We ran CCSD(T)//ωB97X-D3(BJ) on the unimolecular gas-phase decomposition of SnH3(NH2) to SnH3 + NH2 (remark: not checked against measurements) and found that its bond dissociation energy at 0 K is 3.16 eV.